Calculated properties

According to HISS, Bi2CaTl2 (space group Cmcm) (remark: doubtful: it relaxed to a cell whose proportions differ from the given one's by over 8%) has a mean atomic volume of 31 Å^3/atom.
At the r2SCAN+D3(BJ) level, HS2Sb (space group R3m) shows a mean atomic volume of 16 Å^3/atom.
According to r2SCAN, BrCl5CrCs2K (space group I4mm) has a mean atomic volume of 31 Å^3/atom.
At the PET-OMAD-S (machine-learned potential) level, Bi2GaIn (space group I-42d) shows a mean atomic volume of 35 Å^3/atom.